Computed values

Compound	Symmetry	Method	Bulk modulus [GPa]
Ca2PdPt3	R-3m	r2SCAN	137